First-principles data

Compound	Space group	System	Theory	Result
(110)-oriented BaPt₃Zn₂ surface	#65	-	r²SCAN+rVV10	surface energy 1.37 J/m²
Sr₂Pb₆NiSi₆O₂₁	#167	temperature: 300	Boltzmann equation in PET-OMat, on a structure that the potential relaxed and DFT didn't	mean width of the phonons, as a share of their frequency, at 300 K by the Boltzmann equation in a learned potential 8.60 %